Computed values

alpha-cristobalite SiO2 (101) surface carrying 4.9 × 10¹⁴ single silanols/cm², band of the skeletal bend at C bonded to three C and Ru (mixed with the C-C stretch of CH3 bonded to C; the highest in wavenumber of 4 such; one mode per cell) at the reacting site after the step O-H* + Ru(EtCp)(dmpd) → O-Ru(dmpd)* + EtCpH (dmpd = 2,4-dimethylpentadienyl), 1.6 nm² cell by r2SCAN+rVV10 (remark: the product may have lower forms) => contrib. of named motion to band 24 %